DFT results

1. TaRhCu4 (space group F-43m), Pt substituting for Rh, 1 in 4: r2SCAN+rVV10 ΔE_sub -0.36 eV
2. wolframite-type FeMoO4, (001) surface, 4.9 Å thick film: PBEsol density of electronic states g(E) within roughly 0.2 eV on either side of the Fermi level 0.451 states/eV per atom, electron spin polarization in an energy window around EF -100 %, maximum atom-resolved spin moment 3.237 μ_B
3. Ta6Ni7 (space group R-3m), (10-11) surface, 4.1 Å film: HISS calculated energy gap 0.00 eV
4. LaAsS (space group Pnma), neutral As-on-S antisite defect (As_S), supercell size: 48 atoms: PBEsol calculated electronic gap between occupied and empty levels 0.000 eV
5. Ta3W2Mo3 (space group Immm), (100) surface, 4.8 Å thick film: HSE06 vacuum work function 3.71 eV
6. Hf3Ti3Ge2Si (space group P-62m), (10-10) surface, 18.1 Å film: PBEsol surface energy σ 2.42 J m-2
7. GaAl3B4N8 (space group Cm), P substituting for N (P_N) (site 3 of 8), 1 of 16 replaced: HSE06 calculated largest energy gap near the Fermi level 2.759 eV, calculated electronic gap between occupied and empty levels 2.759 eV
8. CoAu8 (space group I4/mmm), (100) surface, 13.0 Å thick film: r2SCAN (remark: not the ground state) average nearest-neighbor distance 2.797 Å, film thickness measured between the outermost atomic centers 11.54 Å, shortest interatomic distance 2.711 Å
9. V7Ge (space group I4/mmm), (100) surface, 6.3 Å film: vdW-DF2 density of electronic states g(E) within roughly 0.2 eV on either side of the Fermi level 1.622 states/eV per atom
10. Al5PAsSb3 (space group R3m), (11-20) surface, 8.4 Å film: LDA (remark: doubtful: it includes the strain energy of another functional's geometry) surface energy σ 0.73 J m-2
11. Au2InBSe4 (space group I-4): LAK (remark: doubtful: it includes the strain energy of another functional's geometry) formation enthalpy -0.19 eV atom⁻¹
12. CaLaNiCu (space group Amm2), (110) surface, 5.7 Å thick film: LDA density of electronic states g(E) within roughly 0.2 eV on either side of the Fermi level 0.814 states/eV per atom